DFT results

[DFT (r2SCAN)] amorphous InGaZnO4, O atom (bonded to 1 In and 2 Ga; 3.21 Å from the defect) at an O vacancy (charge +2; the missing O was bonded to 2 In and 1 Ga; nearest metals In at 2.3 Å, Ga at 2.9 Å, In at 3.0 Å, Ga at 3.7 Å and Ga at 3.8 Å) (remark: not checked against measurements; a learned potential made the glass; without the cell's charged background, about 0.2 eV higher per unit of positive charge; with the core hole its sign may differ): initial-state oxygen 1s core-electron binding energy minus its mean value in the film without defects = -0.01 eV, initial-state ΔBE(O 1s) vs. the same atom without the defect = -0.01 eV